{"formula": "F₆IrZn(101̄1) surface", "sg": "R3̄, rhombohedral", "case": "half a layer of Zn termination above F", "xc": "r²SCAN", "site-projected magnetic moment of the outermost Ir atoms [Bohr magnetons]": 0.45}
{"formula": "Ca4V2O9", "sg": "P-3c1", "case": "(0001) surface, ending in Ca over 3 O, from the bulk band edges", "xc": "HSE", "ionization potential [eV]": 4.5}
{"formula": "SSeSn", "sg": "P6₃mc, hexagonal", "case": "S/Se site exchange, charge: 0", "xc": "r²SCAN+rVV10", "total energy change on exchanging the positions of two nearby atoms [eV]": -0.10}
{"formula": "anti-Ruddlesden-Popper Ba₄OSb₂(1 0 1) surface", "case": "half a layer of BaO termination above Ba, from the bulk band edges", "xc": "HSE", "ionization potential [eV]": 2.5}